Simulation summary

Q: What does r²SCAN+rVV10 give for SrGaSb (space group Pnma, No. 62)?
A: The solar-weighted absorptance of an optically thick sample is 55 %, the visible transmittance T_vis at a film thickness of 10 nm is 24 %, the width of the hyperbolic region is 0.00 eV and the average imaginary part of the interband relative permittivity (800–2500 nm) is 12.

Q: What does r2SCAN give for Hf5NbRh4 (space group P4/mmm, No. 123)?
A: The real dielectric function ε_1(633 nm) is -5.3 and the ε_2 at 633 nm is 14.